DFT results

Compound  Symmetry  Case  Functional  Remark  Result
MoF3 adsorbed on Mo/N-terminated β-Mo2N(001)  -  -  detailed balance with unit sticking on r2SCAN+rVV10//rev-vdW-DF2  the same calculation in rev-vdW-DF2 missed its lab check on binding energies  log10(k_des/s⁻¹) at 200 °C -32.7; log10(k_des/s⁻¹) at 300 °C -23.7; log10(k_des/s⁻¹) at 400 °C -17.5
hydrogenated amorphous SiCN with 21 atomic percent hydrogen (simulated as Si46N32C26H28)  -  reaction Si-C + NH3 → Si-NH2 + H-C of one molecule with one Si-C bond, scission of one 1.91 Å bond chosen for its low-energy product, with 2 N and 2 C around the attacked silicon and 1 H and 3 Si around the leaving carbon, whose other bonds lie 84°, 114° and 122° from it  PBE0-D3(BJ) on r2SCAN+rVV10 geometries  the glass is a bond-switching model; this glass's gap and easiest reactions may be those of defects  calculated gamma-point energy gap of the simulation cell before exposure to the molecule 3.19 eV; calculated supercell band gap at Γ with the unreacted molecule nearby 3.10 eV; calculated transition-state band gap at Γ 2.77 eV; calculated product-state energy gap of the cell at the Gamma point 3.33 eV
the reaction CH2NC* → CHNC* + H* on Sc/Si-terminated ScSi(010) (axes c < a < b)  -  -  RPBE//rev-vdW-DF2  not checked against measurements; the program warned about an electronic state  reaction energy for separately adsorbed reactants and products 0.24 eV
rutile titanium dioxide  P42/mnm  Cr_Ti defect  r2SCAN with HSE06 band edges  less sure for a partly filled d or f shell; the host's gap is unsure; this method missed its lab check  trap level Et − Ev (+2/+1) 0.86 eV; trap depth Ec − Et (+2/+1) 2.52 eV; trap level Et − Ev (+1/0) 1.11 eV; trap depth Ec − Et (+1/0) 2.27 eV; trap level Et − Ev (0/−1) 1.37 eV; trap depth Ec − Et (0/−1) 2.00 eV
amorphous Al2O3 with 7.2 OH per nm²  -  reaction aniline → NHPh* + H* (by N-H scission), 1.11 nm² cell, gas at 10 Pa  transition-state theory on optB88-vdW//r2SCAN+rVV10  r2SCAN+rVV10 missed its lab check on sticking probabilities; one patch of a glass that a learned potential made; other bonds change too; the product can fall back, so it assumes a further step that takes 1 s; the slab has a lower form; with estimated vibrations  log10 of the net rate per site in s⁻¹ at 150 °C, ignoring competing reactions -7.9; log10 of the net rate per site in s⁻¹ at 250 °C, ignoring competing reactions -7.0; log10 of the net rate per site in s⁻¹ at 350 °C, ignoring competing reactions -8.0; log10 of the net rate per site in s⁻¹ at 450 °C, ignoring competing reactions -8.9
lone aluminum (Al) atom on free-standing pristine graphene, lattice stretched 4% in both in-plane directions  -  where the adatom comes to rest  r2SCAN+rVV10  this method missed its lab check  d⊥ from the sheet mid-plane 2.10 Å
*RhCl2 → *RhCl + *Cl over Rh(111)  -  -  optB88-vdW//rev-vdW-DF2  the same calculation in rev-vdW-DF2 missed its lab check  activation energy from the adsorbed reactant 0.31 eV
surface step CH3NC(CH3)NCH2(ads) → CH3NC(CH3)NCH(ads) + H(ads) on CsCl-structured RuSi(110) with mixed Ru/Si termination  -  -  harmonic transition-state theory on optB88-vdW//rev-vdW-DF2  the same calculation in rev-vdW-DF2 missed its lab check on barriers  base-10 logarithm of the forward reaction rate constant in s⁻¹ at 200 °C 4.3; base-10 logarithm of the forward reaction rate constant in s⁻¹ at 300 °C 5.9; base-10 logarithm of the forward reaction rate constant in s⁻¹ at 400 °C 7.0; log10 of the reverse rate coefficient in s⁻¹ per surface site at 300 °C, for unit coverages of the reacting species 9.6; log10 of the reactive sticking coefficient at 300 °C 0.0
IrAl  Pm-3m  F trapped at a vacancy of Al, F next to 8 Ir and 6 Al, including the vacancy's formation, F taken from HF with release of H2, removed Al referred to the pure element  PBEsol on rescaled r2SCAN geometries  not checked against measurements; the real crystal is probably full of vacancies, unlike this ideal one  solution energy E_sol excluding zero-point energy 4.26 eV; solution energy including r2SCAN zero-point energy 4.19 eV
the reaction MoOBr2* → MoBr2* + O* on Si-terminated hexagonal MoSi2(10-11)  -  -  rev-vdW-DF2  this method missed its lab check  activation energy from the adsorbed reactant 1.17 eV
the reaction Al(CH3CH(CH2)CH3)2Cl* → Al(CH3CH(CH2)CH3)Cl* + CH3CH(CH2)CH3* on Al-terminated θ-CuAl2(001)  -  -  RPBE//rev-vdW-DF2  -  activation energy from the adsorbed reactant 0.62 eV; energy of the activated complex relative to the reactant in the gas phase 0.33 eV
Si–C bond-breaking reaction of Si(OH)2F-CH2SiH3 (a cluster modeling SiC or SiCO) with F⁻ in water  -  associative pathway, 3 additional explicit waters, etchant concentration 1 mol/L  ωB97M-V/SMD//B3LYP-D4  this method missed its lab check  reactant-complex free energy at 25 °C, referenced to the free reactants 16.0 kJ mol⁻¹; free energy of the Si–F bond-forming transition state TS1 relative to the isolated reactants at 25 °C 34.3 kJ mol⁻¹; Gibbs energy of the addition intermediate at 25 °C measured from the isolated reactants 17.5 kJ mol⁻¹; Gibbs free energy of TS2 (Si–C bond cleavage with H transfer) relative to the separated reactants at 25 °C 143.5 kJ mol⁻¹; ΔGPC relative to isolated reactants (T = 25 °C) -77.8 kJ mol⁻¹
hydroxylated monoclinic HfO2(-111), with 2.3 terminal OH and 2.3 bridging OH per nm², after replacing 1.5 OH per nm² by Br  -  reaction OH(surface) + HBr(g) → Br(surface) + H2O(g), 1.31 nm² cell  r2SCAN+rVV10  not checked against measurements  ΔEr averaged over coverage from 0 to this value -0.65 eV; incremental reaction energy, averaged from 0.8 per nm² up to this coverage -0.63 eV
substitutional Ir at a site 2.2 Å below the W(110) surface  -  -  BEEF-vdW on rescaled rev-vdW-DF2 geometries  the same calculation in rev-vdW-DF2 missed its lab check on pure metals  substitution energy of Ir for W relative to bulk Ir and bulk W 0.74 eV; energy of segregation from the corresponding site 4.4 Å deep to this site (negative if favorable) 0.02 eV
non-crystalline In–Ga–Zn oxide with [In]:[Ga]:[Zn] = 1:4:1  -  O atom (bonded to 3 Ga; 2.81 Å from the defect) at interstitial H (charge -1; as a hydroxyl; nearest metals Ga at 2.4 Å, Ga at 2.4 Å, Ga at 2.4 Å, Ga at 2.5 Å and Ga at 2.8 Å)  LAK on r2SCAN geometries  such values missed their lab check; a learned potential made the glass; it may ionize in a larger cell; metals trap two of the electrons, and in HSE06 such forms are almost never as stable as charge +1  electric quadrupole coupling constant C_Q of the O-17 nucleus 3.76 MHz
yttrium aluminum nitride YAl3N4  Cm  W_Y defect, ordered alloy, elemental reference states for all atomic chemical potentials  rev-vdW-DF2 with HSE06 band edges  not checked against measurements  defect formation enthalpy with the Fermi energy at midgap 2.24 eV; q minimizing the formation energy E_f(q) at EF = Eg/2 above the VBM 2 e
Ru_Ti defect 1.3 Å beneath the Al-terminated (110) surface of Al3Ti  -  -  rev-vdW-DF2  this method missed its lab check on pure metals  substitution energy of Ru for Ti relative to bulk Ru and bulk Ti -0.13 eV; energy of segregation from the corresponding site 4.0 Å deep to this site (negative if favorable) -0.01 eV
gas-phase reaction SbH2(NiPr2) → SbH3 + iPrN=CMe2  -  -  r2SCAN-D4//PBE0-D3(BJ)  not checked against measurements  one-step activation enthalpy at 298 K 235.0 kJ mol⁻¹
Au (gold)  Fm-3m  suspended 0.48 nm diameter [110]-oriented nanowire, 3 atoms/cell  RPBE on rescaled r2SCAN geometries  -  Fermi-level DOS per atom 0.603 states/(eV atom)
gaseous SnMe(NMe2)2  -  name: bis(dimethylamido)(methyl)tin  ωB97M-V//ωB97X-D3(BJ)  spin-contaminated  ΔE for cation relaxation from the neutral equilibrium structure -0.78 eV
non-crystalline SiO2 with 4.1 surface OH groups per square nanometer  -  reaction O-H* + SiH(NMe2)3 → O-Si(NMe2)3* + H2 (SiH(NMe2)3 = tris(dimethylamino)silane), cell footprint 1.45 nm², gas pressure set to 10 Pa  transition-state theory on rev-vdW-DF2//r2SCAN+rVV10  this method missed its lab check on sticking probabilities; one patch of a glass that a learned potential made; the slab has a lower form; with estimated vibrations  log10 of the rate constant from the adsorbed state in s⁻¹ at 250 °C -1.9
CoH(PF2) adsorbed on the Al/Co-terminated CoAl(110) surface  -  -  rev-vdW-DF2  some starts fell apart, so it may be short-lived  net QTAIM charge on the adsorbate -1.19 e; adsorption-induced work function shift Δφ for a surface area of 0.91 nm² per adsorbate 0.32 eV; highest unscaled harmonic adsorbate frequency ω_max 1338 cm⁻¹
gas-phase dissociative ionization e⁻ + InH3(SMe2) → InH3 + Me2S⁺ + 2 e⁻  -  -  CCSD(T)//ωB97X-D3(BJ)  not checked against measurements  thermochemical onset at 0 K 9.31 eV
gas-phase dissociative electron attachment e⁻ + ScH(NHMe)2 → ScH(NHMe) + NHMe⁻  -  -  CCSD(T)//ωB97X-D3(BJ)  not checked against measurements  thermochemical onset at 0 K 3.81 eV